compound  space group  system  functional  result  measured
CoNi5  F-43m  -  DFT (r2SCAN)  density 8.79 g/cc; formation energy with respect to competing phases 260 meV/atom; cohesive energy (E_coh) 4.41 eV atom⁻¹; density of states at the Fermi level 1.20 per eV per atom  -
rhombohedral Ce₂H₄Se  R3̄m, No. 166  -  DFT (r2SCAN)  density 5.85 g/cc; cohesive energy (E_coh) 3.92 eV atom⁻¹  -
CuAlSnF7  P1  -  r2SCAN+rVV10  density 4.27 g/cc; formation energy with respect to competing phases 108 meV/atom; cohesive energy (E_coh) 4.56 eV atom⁻¹  -
CuPdO2  I41/amd  -  r2SCAN+U  density 7.18 g/cc  -
Al2MoSe4  R-3  -  r2SCAN+rVV10  density 4.31 g/cc; formation energy with respect to competing phases 79 meV/atom; cohesive energy (E_coh) 4.27 eV atom⁻¹  -
tetragonal manganese arsenide  P4/nmm, No. 129  -  DFT (r2SCAN)  density 4.95 g/cc; formation energy with respect to competing phases 269 meV/atom; cohesive energy (E_coh) 3.23 eV atom⁻¹; density of states at the Fermi level 0.19 per eV per atom  MnAs (hexagonal, P63/mmc): density 6.2 g/cm³ (X-ray diffraction)
orthorhombic Cs₄Mg₃F₁₀  Cmce, No. 64  -  DFT (r2SCAN)  density 4.34 g/cc; formation energy with respect to competing phases -2 meV/atom; cohesive energy (E_coh) 4.42 eV atom⁻¹  -
tetragonal LiMgCdAlTe₄  I4̄, No. 82  -  r2SCAN+rVV10  density 4.47 g/cc; cohesive energy (E_coh) 3.11 eV atom⁻¹  -
orthorhombic Co₃Ni₄Pt  Pmmm, No. 47  -  DFT (r2SCAN)  density 11.09 g/cc; formation energy with respect to competing phases 12 meV/atom; cohesive energy (E_coh) 4.86 eV atom⁻¹; density of states at the Fermi level 0.72 per eV per atom  -
V3In2Sn5  Amm2  no spin  DFT (r2SCAN)  density 6.59 g/cc; cohesive energy (E_coh) 3.52 eV atom⁻¹; density of states at the Fermi level 0.457 per eV per atom  -
orthorhombic Zn₂OS  Pna2₁, No. 33  -  r2SCAN+rVV10  density 4.93 g/cc; formation energy with respect to competing phases 47 meV/atom; cohesive energy (E_coh) 3.60 eV atom⁻¹  -
CrB-type niobium monoboride  Cmcm, No. 63  -  DFT (r2SCAN)  density 7.54 g/cc; formation energy with respect to competing phases -49 meV/atom; cohesive energy (E_coh) 7.16 eV atom⁻¹; density of states at the Fermi level 0.23 per eV per atom  density 7.5 g/cm³
cubic VCo₃  Pm3̄m, No. 221  -  DFT (r2SCAN)  density 8.73 g/cc; formation energy with respect to competing phases 42 meV/atom; cohesive energy (E_coh) 4.75 eV atom⁻¹; density of states at the Fermi level 0.66 per eV per atom  -
monoclinic B₅C₂  P2₁/c, No. 14  -  DFT (r2SCAN)  density 2.71 g/cc; formation energy with respect to competing phases 57 meV/atom; cohesive energy (E_coh) 6.65 eV atom⁻¹  -
tetragonal ScPtAl₂  P4/mmm, No. 123  -  DFT (r2SCAN)  density 7.25 g/cc; cohesive energy (E_coh) 4.98 eV atom⁻¹; density of states at the Fermi level 0.508 per eV per atom  -
tetragonal ordered Mg₀.₅Zn₀.₅PtS₂  P4̄m2, No. 115  -  r2SCAN+rVV10  density 6.41 g/cc; cohesive energy (E_coh) 4.27 eV atom⁻¹  -